Computed values

FeTi2O6 in P42/mnm by r2SCAN+U → site magnetic moment (max.) 3.39 Bohr magnetons, saturation magnetisation μ_0M_s 0.00 T, energy of the lowest non-ferromagnetic order relative to the ferromagnetic state -6 meV per magnetic atom
Cu$_3$MoO$_3$ in Cmmm, no. 65 by PET-MAD, harmonic, on a structure that the potential relaxed and DFT didn't → lowest Γ-point optical phonon frequency from a machine-learned potential (negative if imaginary) -208 cm⁻¹, ML-potential frequency of the top Gamma-point phonon excluding the LO shift 972 cm⁻¹, phonon ω$_{min}$ over cell-doubling q (ML potential, < 0 if imaginary) -208 cm⁻¹, most negative phonon frequency (MLIP, 0 if no imaginary modes) -208 cm⁻¹, highest phonon frequency from a machine-learned interatomic potential 992 cm⁻¹
TaCoAs2 in Pnma by a search for other structures (PBEsol, from learned potentials' guesses) → energy above this phase of the most stable alternative polymorph from a structure search -169 meV atom⁻¹
Ti2Fe3P in P63/mmc by r2SCAN → shear modulus G 106 GPa, modulus of elasticity 258 GPa
CuInAlTe$_4$ in P2$_1$, no. 4 by r2SCAN+rVV10 → ρ 5.49 g/cm^3, signed distance to the hull of all other phases (positive above) 17 meV atom⁻¹, cohesive energy (E$_{coh}$) 3.30 eV per atom
YAu$_2$O$_4$ in C2/c, no. 15 by r2SCAN (remark: not an altermagnet) → current spin polarization along the optimal direction 0.00 %, largest altermagnetic splitting between spin-up and spin-down bands 0.00 eV, average altermagnetic (AM) splitting of opposite-spin bands 0.000 eV
La2AlCr2N5 in P-1 by r2SCAN → ρ 5.99 g/cm^3, signed distance to the hull of all other phases (positive above) 137 meV atom⁻¹, cohesive energy (E$_{coh}$) 5.39 eV per atom, DOS at the Fermi level 0.09 per eV per atom
Hg-1201 (Ba$_2$CuHgO$_4$) in P4/mmm, no. 123 by r2SCAN → formation energy per atom -1.83 eV per atom
HgZnAs$_4$ in C2, no. 5 by r2SCAN → shear modulus G 19 GPa, modulus of elasticity 49 GPa
Ti$_4$Mo$_2$Mn$_7$ in R$\bar{3}$m, no. 166 by PBEsol → net spin moment 0.00 Bohr magnetons per atom
Zn$_2$FeScO$_5$ in P$\bar{3}$m1, no. 164 by r2SCAN+U → energy gain of noncollinear order over the lowest collinear state 17.1 meV per magnetic atom, energy lowering due to spin noncollinearity with the structure frozen 20.6 meV per magnetic atom, energy gain of noncoplanar order over the lowest coplanar or collinear state 0.0 meV per magnetic atom, energy gain of the lowest magnetic state found (collinear or noncollinear) over the trial's own order 17.1 meV per magnetic atom, ∠(S$_i$, S$_j$) for the closest spins that are neither parallel nor antiparallel 120 °, net moment per magnetic atom from an unconstrained noncollinear calculation 0.00 Bohr magnetons
Ti4C in P21/m by r2SCAN → volume per atom 15.0 A^3/atom